crystal, space group, case, functional, density of states within about 0.4 eV of the Fermi level [states/eV per atom]
Al9CuNiPt4, Cm, "neutral aluminum vacancy (VAl) (site 1 of 9), cell size N_atoms = 45", PBEsol, 0.453